Calculated properties

With r2SCAN, we obtain for WCo3Al2 in P4/mmm (+1.5% biaxial strain in the (001) plane) a mean atomic volume of 11.9 Å^3/atom.